PW91 predicts that a (100) slab of Fe2Ni3 (about 7 Å thick ({211} on the underlying cubic axes)) has a DOS within ~0.2 eV of EF of 1.034 states/eV per atom, a spin polarization near EF of -66.16 % and a maximum atom-resolved spin moment of 2.847 μB. optB86b-vdW predicts that a (110)-oriented surface of bcc niobium (6.9 Å film) has a DOS within ~0.2 eV of EF of 1.335 states/eV per atom. PBE gives a neutral missing phosphorus atom in Au2PbP2 (space group Cmcm) (30-atom cell, from the pure elements) a formation enthalpy of 1.85 eV. PBE predicts that a (110)-oriented surface of VPdNi (space group Imm2) (8.6 Å film) has a work function Φ of 4.85 eV. HSE06 predicts that a (110)-oriented surface of zinc blende aluminum phosphide (7.7 Å film) has a theoretical energy gap of 2.09 eV. Experimentally, bulk AlP (F-43m) has a band gap of 2.45 eV (300 K, indirect). PBE predicts that a (0001) film of CrSn2 (about 7 Å thick, with Mo for the outermost Cr) has a DOS within ~0.2 eV of EF of 0.817 states/eV per atom and a maximum atom-resolved spin moment of 3.383 μB. HSE06 gives a (010)-oriented surface of Na2LaLuS4 (space group C2/m) (10.1 Å film) an ionisation energy of 5.31 eV. PBE gives IrPt2Al4 (space group Cm) a DOS within ~0.4 eV of EF of 0.422 states/eV per atom. PBEsol predicts that ordered Hf0.8Zr0.2N (space group Cm) has a DOS within ~0.4 eV of EF of 0.330 states/eV per atom. r2SCAN+D3(BJ)-ATM predicts that Sn3ZnO4 (space group Pmm2) has a theoretical widest gap in the density of states around EF of 0.756 eV and a theoretical electronic gap between occupied and empty levels of 0.756 eV. PBEsol predicts that a neutral O vacancy (site 6 of 10) in Os3Sn15O14 (space group Cm) (32-atom cell, from the pure elements) has a formation enthalpy of 3.54 eV. r2SCAN predicts that a (100)-oriented surface of ZrTiGe2Si2 (space group C2) (8.7 Å film) has a DOS within ~0.2 eV of EF of 0.443 states/eV per atom. rev-vdW-DF2 predicts that SnZnTe2 (space group R3m) has a unit cell dimension a of 4.291 Å, a c of 24.90 Å, a calculated density of 5.511 g/cm³, an average nearest-neighbor distance of 2.727 Å and an average spacing between adjacent layers of 8.300 Å. PBEsol gives Ta2O5 (space group C2/m) a unit cell dimension a of 8.523 Å, a cell parameter along the b axis of 6.739 Å and a c of 5.740 Å. HSE06@PBE gives the (110) surface of RbAu (space group Pm-3m) (8.9 Å film) a conduction band minimum below the vacuum level of 2.70 eV. r2SCAN gives a (010)-oriented surface of ordered W0.75Mo0.25Si2 (space group Immm) (3.9 Å film) a work function Φ of 4.58 eV.